Within r²SCAN+rVV10, Rh_6 cluster on α-cristobalite SiO2(101) with 4.9 single silanols per nm² (most stable configuration found, no reaction with the surface) (remark: this method missed its lab check; may include a change of the surface itself; the intact adatom is only metastable; rests on an intact structure that is metastable against reacting with the surface) is found to have a single-atom removal energy, referenced to an isolated adatom on the surface of 2.94 eV.
Within LAK with a full core hole on r²SCAN geometries, an O atom (of a hydroxyl; neighbours Zn at 1.99 Å (which has 4 O), In at 2.15 Å (6 O); H at 0.986 Å; 0.99 Å from the defect) at interstitial H (charge +1; as a hydroxyl; nearest metals Zn at 2.3 Å, Zn at 2.5 Å, In at 2.7 Å, Ga at 2.9 Å and Ga at 3.0 Å) in amorphous In-Ga-Zn oxide (In:Ga:Zn = 2:2:1) (1 eV broadening, energy scale calibrated to ZnO's measured peak) (remark: such values missed their lab check; a learned potential made the glass; includes a lasting rearrangement of the glass) is found to have an oxygen K-edge XAS onset (0.25 Mb cross-section threshold) of 533.36 eV, an O K-edge absorption centroid position in the 528–548 eV window of 539.40 eV, an energy of the 1st of 2 peaks in the oxygen K-edge X-ray absorption spectrum of 536.8 eV and an E_peak (O K-edge XAS, 2nd of 2 peaks) of 539.2 eV.
One CO2 molecule in vitreous GeSe2 (energetically preferred site in one glass model, centered 3.15 Å from the nearest atom of the unperturbed network, closest approach C–Se at 3.34 Å, guest at rest) was studied in r²SCAN+rVV10 (remark: a learned potential made the glass), where its 7th largest harmonic wavenumber of the guest species with the host immobilized equals 60 cm⁻¹ and its 8th largest harmonic wavenumber of the guest species with the host immobilized equals 60 cm⁻¹.
Within r²SCAN-D4/SMD//B3LYP-D4, the breaking of the Si-O bond in a cluster model of SiO2, Si(OH)2F-OSiH3, on reaction with OH⁻ in the aqueous phase (plus 6 explicit H2O, etchant conc. 1 M, proceeding associatively) (remark: this method missed its lab check) is found to have a relative Gibbs energy of the pre-reactive complex (25 °C, separated reactants as zero) of -35.8 kJ/mol, a relative Gibbs energy of TS1 (Si-O formation, 25 °C, separated reactants taken as zero) of 13.1 kJ/mol, a ΔG(INT1, adduct) at 25 °C relative to separated reactants of 10.0 kJ/mol, a Gibbs energy ΔG of the 2nd intermediate (addition complex) relative to the infinitely separated reactants at 25 °C of 15.5 kJ/mol, an Int3 adduct free energy vs. free reactants (25 °C) of -30.0 kJ/mol and a relative Gibbs energy of TS4 (Si-O bond breaking, 25 °C, separated reactants set to zero) of 5.0 kJ/mol.
anatase TiO2 with 1 In for Ti and 1 Cl for O in 16 formula units (lowest arrangement found, stress-free, space group Pm) was studied in DD-PBE0 on r²SCAN+rVV10 geometries (remark: not checked against measurements), where its calculated energy gap equals 3.54 eV.
A Si atom (bonded to N and 3 C; one of 2 alike) of intact adsorbed SiMe3(NHSiMe3) on bare (110)-oriented tantalum surface (coverage = 0.81/nm2) was studied in RPBE ΔSCF on r²SCAN+rVV10 geometries (remark: not checked against measurements), where its core-level Si 2p3/2 binding-energy shift (relative to Si bonded to N and 3 C in gaseous SiMe3(NHSiMe3), after adding the adsorbate-free surface's work function) equals 0.23 eV.
Within HSE06 hybrid DFT, S on N's site next to a vacancy of N in wurtzite AlN (P63mc) (charge +1, spin 1/2, about C1 symmetry, nucleus: Al with 3 N at 1.87 to 1.89 Å, 3.12 Å from the atom with the most spin) (remark: the isotropic part lacks core polarization) is found to have a smallest-magnitude principal component of A(²⁷Al) of 143 MHz, a ²⁷Al principal hyperfine constant Aii (middle in magnitude) of 145 MHz and a ²⁷Al principal hyperfine constant Aii (largest in magnitude) of 184 MHz.
An ordered monolayer of the phosphonic acid C11H25O4P (R-PO(OH)2 → RPO3H* + ½ H2, R = 11-hydroxyundecyl) on bare Ni(111) was studied in optB88-vdW on rev-vdW-DF2 geometries (remark: not checked against measurements; a small difference, which magnifies errors), where its differential reaction energy per molecule from 3.21 to 3.85 molecules/nm² (negative = favorable) equals -2.4 eV and its differential reaction energy per molecule from 3.85 to 4.81 molecules/nm² (negative = favorable) equals -3.4 eV.
An O atom (bonded to 2 In and 3 Zn at 2.05 to 2.44 Å) in amorphous indium-zinc oxide (1:5 In:Zn) (quenched sample no. 5, free of defects) was studied in r2SCAN meta-GGA (remark: such values missed their lab check; a learned potential made the glass), where its ¹⁷O NMR quadrupolar coupling parameter C_Q equals -1.31 MHz and its quadrupole asymmetry parameter η equals 0.28.
Within HSE06 ΔSCF on r²SCAN+rVV10 geometries, a Zr atom (in C6H18N3Zr; bonded to 3 N, and to 3 O of the surface) of the adsorbed product of the step O-H* + Zr(NMe2)4 → O-Zr(NMe2)3* + HNMe2 on hydroxylated monoclinic ZrO2(001) surface (7.5 bridging OH/nm²) (coverage = 0.93/nm2) (remark: its lab check passed, but had no case like this; the product may have lower forms; less sure for a transition metal in a compound) is found to have a Zr 3d5/2 BE shift from the substrate signal of -1.02 eV.
Within r²SCAN on HSE06 geometries, a vanadium interstitial defect in zinc blende Si0.5Ge0.5 (an ordered alloy, charge +2, spin 3/2, about Td symmetry, nucleus: V with 4 Si at 2.51 Å and 6 Ge at 2.81 to 2.82 Å, part of the defect and with the most spin) (remark: not checked against measurements) is found to have a ⁵¹V quadrupolar coupling constant of 0.00 MHz.
the aqueous cleavage of the Sn-O bond of Sn(OH)3-OSn(OH)3 (a cluster model of SnO2) by HO2⁻ (keeping its O-O bond) (3 further explicit waters, etchant at 1 mol/L, a path on which the metal first binds the new group) was studied in ωB97M-V/SMD//B3LYP-D4 (remark: this method missed its lab check; rough, as its top isn't a saddle; the metal has fewer neighbors than in many solids, so may react far more easily than its film; the metal may hold too few waters; ωB97M-V's barriers on metals are below measured ones; forms with a further bridge, which can be much lower, were left out), where its Gibbs energy of activation at 25 °C taken as the largest increase from the reactants or any preceding minimum equals 44.7 kJ/mol and its log₁₀(k_TST/s⁻¹) per bond (25 °C, [etchant] = 1 M) equals 5.0.
Within r2SCAN meta-GGA, an O atom (bonded to 2 In and 2 Zn; to 1 In and 2 Zn without the defect; 3.69 Å from the defect) at interstitial H (charge +1; as a hydroxyl; nearest metals In at 2.6 Å, Zn at 2.6 Å, In at 2.6 Å, In at 2.7 Å and In at 3.2 Å) in amorphous indium-zinc oxide (1:1 In:Zn) (remark: not checked against measurements; a learned potential made the glass; without the cell's charged background, about 0.2 eV higher per unit of positive charge; with the core hole its sign may differ) is found to have a ΔEB(O 1s, initial state) with respect to the pristine-film O average of 0.03 eV and an initial-state O 1s core-level binding energy shift relative to the same atom in the defect-free structure of 0.83 eV.
the gas-phase oxidative addition Ru(chd)(CO)2 + H2S → RuH(chd)(SH)(CO)2 (chd: 1,3-cyclohexadiene) was studied in ωB97X-D3(BJ), where its q(Ru) (Hirshfeld, reactant 1) equals 0.30 e, its separation between the S and H atoms of the second reactant's reacting bond equals 1.34 Å, its S–H Mayer bond order in the second reactant (reacting bond) equals 0.99 and its Hirshfeld partial charge on the S atom of the second reactant equals -0.13 e.
Within rev-vdW-DF2, the reaction SiH2Cl2* → SiH2Cl* + Cl* on Si-terminated PtSi(011) (axes b < a < c) precovered with 17.7 Pt per nm² (1.58 nm² cell) (remark: not checked against measurements; an adsorbed state may be short-lived; it may split as it lands) is found to have a reaction energy at infinite separation of the adsorbed species of -0.77 eV.
Within PBEsol (partly with r²SCAN force constants) + T-matrix, the Li(Zn) defect in IGZO (ZnInGaO4) (R3m) (ordered model, q = -1) (remark: not checked against measurements; the defect's scattering is probably a little low; a charged defect's resonance can depend on the cell's size; the real, disordered material conducts heat much less well) is found to have a lowest phonon scattering resonance frequency (sharp or broad) from phase-shift analysis of 4.7 THz.
the transition state of the gas-phase protolysis MoH2Cp2 + (CH3)3CNH2 → MoH((CH3)3CNH)Cp2 + H2 (singlet path) was studied in ωB97X-D3(BJ), where its interatomic distance of the nascent H-H bond equals 1.67 Å and its Mayer bond order of the forming H-H bond equals 0.15.
a shorted capacitor of wurtzite Al0.67Sc0.33N (0001) between Mo(110) electrodes (8 cation planes thick, ordered alloy with zigzag chains of the rarer cation, bcc Mo strained to fit the film, abrupt single-domain model, with Al in place of all the outermost cations at its top interface, polarized away from the top interface) was studied in LDA on r²SCAN+rVV10 geometries (remark: not checked against measurements), where its E⊥ in the film (normal to the film plane, negative if opposing P) equals 2.6 MV/cm.
A Ga atom (bonded to 4 O; to 5 O without the defect; 1.99 Å from the defect) at an O vacancy (charge +2; the missing O was bonded to 2 In and 1 Ga; nearest metals Ga at 2.0 Å, In at 2.4 Å, In at 2.4 Å, Zn at 3.1 Å and Ga at 3.3 Å) in a-InGaZnO (In:Ga:Zn = 2:1:2) was studied in HSE06 on r²SCAN geometries (remark: such values missed their lab check; a learned potential made the glass), where its ⁷¹Ga quadrupole coupling constant (C_Q) equals 6.9 MHz.
Within HSE06 hybrid DFT, the Ru(Al) defect in sapphire (aluminium oxide) (charge -2, spin 1/2, about C1 symmetry, nucleus: O with 4 Al at 1.79 to 2.09 Å, 4.31 Å from the atom with the most spin) (remark: this charge is never the stable one) is found to have a ¹⁷O A-tensor eigenvalue of smallest magnitude of -4.51 MHz, a principal component of A(¹⁷O) with the second-largest magnitude of -4.63 MHz, a principal component of A(¹⁷O) with the largest absolute value of -5.83 MHz and a core-polarisation term of the isotropic ¹⁷O HFCC of 0.17 MHz.
the transition state for diffusion of F into the Al-terminated θ-CuAl2(001) surface (F overlayer of areal density 9.6 nm⁻² (7 atoms per cell), most weakly held atom between its optimal sites on the surface and no more than 2.15 Å beneath it, remainder left adsorbed) was studied in rev-vdW-DF2 (remark: the layer reconstructs the surface, and other reconstructions may be lower; a whole plane shifted sideways, so it may depend on the slab's size; the saddle leads to a state with a displaced host atom), where its largest atomic displacement in the host lattice caused by all the cell's fluorine atoms together equals 2.34 Å and its E_strain of the host lattice (whole cell, due to all F atoms) equals 3.58 eV.
Within r2SCAN meta-GGA, an O atom (bonded to 3 Ga and 1 Zn; 2.61 Å from the defect) at an O vacancy (charge 0; the missing O was bonded to 2 Ga and 1 Zn; nearest metals Ga at 1.6 Å, Zn at 1.7 Å, Ga at 2.2 Å, Ga at 2.6 Å and In at 3.3 Å) in amorphous In-Ga-Zn oxide (In:Ga:Zn = 1:4:1) (remark: such values missed their lab check; a learned potential made the glass) is found to have a ¹⁷O NMR quadrupolar coupling parameter C_Q of -2.91 MHz and a quadrupole asymmetry parameter η of 0.82.
cobalt metal (Co) (P63/mmc) (sheared along [1-100] on the (0001) plane with hydrostatic pressure held at 8 GPa, remaining stresses relaxed, stress and strain referenced to the hydrostatically compressed crystal) was studied in GGA-PBEsol, where its ΔH_strain at 14% shear strain equals 53.5 meV atom⁻¹.
The Se(O) defect in ordered Hf0.5Zr0.5O2 (P-1) (ordered alloy, Wyckoff position 2i with 1 Hf, 2 Zr and 1 O neighbors at an average distance of 2.20 Å) was studied in r²SCAN with HSE06 band edges (remark: the host's gap may be too narrow), where its E(2+/0) - E_VBM equals 2.23 eV and its E_CBM - E(2+/0) equals 3.15 eV.
Within GGA-PBEsol, interstitial N next to a vacancy of W in Al5W (P6322) (remark: not checked against measurements) is found to have an E_f − E_f,min for N sites, Al-rich limit bounded by zero native defect formation energy of 0.96 eV, an E_f − E_f,min for N sites, W-rich limit bounded by zero native defect formation energy of 3.42 eV and a ΔEf relative to the most stable N site (midpoint chemical potentials) of 2.19 eV.
Within PBEsol ΔSCF on r²SCAN geometries, an O atom (bonded to 1 Si at 1.69 Å, 1 Al at 1.84 Å and 1 Ta at 2.23 Å; bonded to the added Si; 2.1 Å into the amorphous Al2O3 from the electrode's outer plane) at Si on Al's site (2.9 Å into the amorphous Al2O3 from the electrode's outer plane) in a stack of a-Al2O3 between two TaN(001) contacts (4.8 extra O/nm²) (remark: atoms' shifts narrowly missed their lab check; one small model of the interface; the stack has a lower, rebuilt form; the oxide's binding energies are probably too high) is found to have an O 1s BE (vs. EF, calibrated to one measured line) of 532.65 eV.
Within r²SCAN on HSE06 geometries, the Na(Mg)–N(O) pair in B1 magnesia (charge 0, spin 1, about C2v symmetry, nucleus: O with 6 Mg at 2.09 to 2.11 Å, 3.01 Å from the atom with the most spin, mean of 2 alike) (remark: in a test radical the isotropic part was over 25% off the all-electron value) is found to have an isotropic hyperfine parameter a for ¹⁷O of 1.66 MHz and an A_dip(¹⁷O) (A∥ = A_iso + 2A_dip) of -0.11 MHz.
An In atom (bonded to 5 O; 2.55 Å from the defect) at interstitial H (charge -1; as a hydroxyl; nearest metals In at 2.4 Å, In at 2.5 Å, Zn at 2.6 Å, In at 2.7 Å and In at 2.8 Å) in amorphous indium-zinc oxide (2:1 In:Zn) was studied in r2SCAN meta-GGA (remark: not checked against measurements; a learned potential made the glass; it may ionize in a larger cell; metals trap two of the electrons, and in HSE06 such forms are almost never as stable as charge +1; includes a lasting rearrangement of the glass; without the cell's charged background, about 0.2 eV higher per unit of positive charge; with the core hole its sign may differ), where its ΔEB(In 1s, initial state) with respect to the pristine-film In average equals 0.35 eV and its initial-state In 1s core-level binding energy shift relative to the same atom in the defect-free structure equals 0.05 eV.
Within r²SCAN with HSE06 band edges, the Cd(B) defect in Al7BN8 (Cm) (atomically ordered alloy) (remark: a further charge may be stable; this method missed its lab check) is found to have a maximum stable charge state of 0.00 e and a lowest charge state that is stable of -1 e.
amorphous WO3 with one added Zn atom (q = +2, average of the lowest-energy sites of the cells) was studied in r2SCAN meta-GGA (remark: a learned potential made the glass), where its q_Bader(Zn) equals 1.46 e and its net magnetic moment (spin) equals 0.0 Bohr magnetons.
A Ga atom (bonded to 4 O at 1.80 to 1.88 Å) in amorphous In-Ga-Zn oxide (In:Ga:Zn = 1:3:6) (defect-free, quenched sample 8) was studied in HSE06 on r²SCAN geometries (remark: such values missed their lab check; a learned potential made the glass), where its ⁷¹Ga quadrupole coupling constant (C_Q) equals -16.4 MHz.
An ordered monolayer of the thiol C6HF5S (R-SH → RS* + ½ H2, R = pentafluorophenyl) on bare (111)-oriented silver surface (3.47 molecules per square nanometre, with 2 in the computational cell) was studied in BEEF-vdW on rev-vdW-DF2 geometries (remark: not checked against measurements), where its work function of the surface without the monolayer equals 4.65 eV.